Simulation summary

Formula, Case, Method, Remark, C_Q(¹¹⁵In) [MHz], Asymmetry ηQ of the quadrupole coupling tensor
amorphous In-Ga oxide (In:Ga = 3:1), "In atom (bonded to 6 O; 3.21 Å from the defect) at interstitial H (charge -1; as H on metal; nearest metals In at 1.9 Å, In at 2.0 Å, In at 3.2 Å, In at 3.4 Å and In at 3.5 Å)", r2SCAN, "such values missed their lab check, which had only other elements; a learned potential made the glass; usually not the lowest form at this charge", -148, 0.77